r2SCAN+rVV10 predicts that H2 adsorbed on a-HfO₂ (6.7 OH nm⁻²) with coadsorbed MoF₅* + F* from MoF₆ (one surface O abstracted by Mo in the relaxed structure) (1.19 nm² surface unit cell) (remark: one patch of a glass that a learned potential made; the precursor's own reaction is doubtful) has a change in the cell's dipole moment on adsorption (positive if its positive end points outward) of -0.01 e Å, a zero-point correction to the adsorption energy of 0.06 eV and a harmonic entropy of adsorption (250 °C, 1 bar) of -75 J/(mol K). CCSD(T)//ωB97X-D3(BJ) gives the gas-phase reaction e + S₂Cl₂ → SSCl + Cl⁺ + 2e (parent molecule: disulfur dichloride) (remark: not checked against measurements) a thermochemical threshold energy at 0 K of 14.99 eV. r2SCAN meta-GGA gives an O atom (bonded to 2 In and 1 Zn; 2.92 Å from the defect) at an O vacancy holding one H (charge +1; as H on metal; the missing O was bonded to 2 In, 1 Ga and 1 Zn; nearest metals In at 1.8 Å, Zn at 2.2 Å, Ga at 2.2 Å, In at 2.5 Å and Zn at 3.4 Å) in amorphous In-Ga-Zn oxide (In:Ga:Zn = 1:3:6) (remark: not checked against measurements; a learned potential made the glass; includes a lasting rearrangement of the glass; without the cell's charged background, about 0.2 eV higher per unit of positive charge; with the core hole its sign may differ) an initial-state O 1s binding-energy shift (relative to its element's mean in the defect-free film) of -0.57 eV and an initial-state O 1s binding-energy shift (relative to the same atom without the defect) of -0.23 eV. ωB97M-V//ωB97X-D3(BJ) gives V(CF₃)Cl₃⁻(g) → V(CF₃)Cl₂(g) + Cl⁻(g) (remark: not checked against measurements) a dissociation energy at 0 K of 3.85 eV. r2SCAN+rVV10 gives the etch step (*N)2(*NH)Si(NH2) + FNO(g) → (*N)2(*NH)SiF + NH2(NO)(g) (FNO replacing NH2) on β-Si3N4(0001) with 6.0 NH2 and 6.0 NH per nm² (1.50 nm² cell) a zero-point correction to the activation barrier (from the adsorbed state) of 0.04 eV, a zero-point correction to the transition-state energy (relative to the separated reactants) of 0.08 eV, a zero-point correction to the adsorption energy before reaction of 0.04 eV and a zero-point correction to the reaction energy (from the separated reactants to the separated products) of 0.03 eV. PBE0-D3(BJ)//ωB97X-D3(BJ) gives the gas-phase dissociative electron attachment e⁻ + PH2(SMe) → PH2⁻ + SMe (remark: not checked against measurements) a thermochemical threshold energy at 0 K of 1.55 eV. r2SCAN+rVV10 gives an IrAl(110)/FE-Hf₀.₅Zr₀.₅O₂(001) (Pca2_1)/IrAl(110) junction at zero bias (short circuit) (8 cation planes thick, ordered alloy, CsCl-type IrAl strained to fit the film, abrupt single-domain model, polarization counted from cubic fluorite, polarized from bottom to top, with one O vacancy in the outermost layer at the top interface, one per 79 Å², neutral cell, planes counted from the interface that the polarization points away from) (remark: not checked against measurements) an out-of-plane polar cation-anion offset in cation plane 2 of 0.27 Å, an out-of-plane polar cation-anion offset in cation plane 3 of 0.29 Å, an out-of-plane polar cation-anion offset in cation plane 4 of 0.29 Å, an out-of-plane polar cation-anion offset in cation plane 5 of 0.30 Å, an out-of-plane polar cation-anion offset in cation plane 6 of 0.30 Å and an out-of-plane polar cation-anion offset in cation plane 7 of 0.31 Å. RPBE predicts that interstitial F at the Σ3 (112)[1-10] symmetric tilt grain boundary in fluorite CoSi2 (one solute atom per 1.04 nm²) (remark: not checked against measurements) has a segregation energy from an interstitial site in bulk CoSi2 (negative if bound) (most stable site) of -2.40 eV.